Within DFT (r2SCAN), TiLuO₃ (P3m1) (pressurized to 5 GPa) is found to have a net moment of 0.2 μB per atom.
Within DFT (r2SCAN), CoZnO₂ (P6̄m2) is found to have a net moment of 0.8 μB per atom.
CrMn₂S₃ (C2/m) was studied in hybrid DFT (HSE06), where its net moment equals 0.2 μB per atom.
Ti₃Ru₂Al₃ (Pmm2) (ε_[100] = +0.8%, uniaxial) was studied in DFT-PBE, where its net moment equals 0.1 μB per atom.
V3Mn3Sn2 (P-6m2) (+1.6% biaxial strain in the (0001) plane, other dimensions held) was studied in SCAN (remark: doubtful), where its net moment equals 0.7 μB per atom.
Within DFT-PBEsol, Hf₂TiVO₈ (Cm) is found to have a net moment of 0.1 μB per atom.
Within DFT-PBEsol, Fe3Co2Ni (P4/mmm) (+1.8% shear strain between [100] and [001]) is found to have a net moment of 2.0 μB per atom.
BaMn₂SbBi (P3m1) was studied in RPBE, where its net moment equals 0.0 μB per atom.